## Pt₂Co₃ (space group P-3m1, #164)
DFT (PBEsol) results
c44: 3.91 GPa
maximum atom-resolved spin moment: 1.910 μB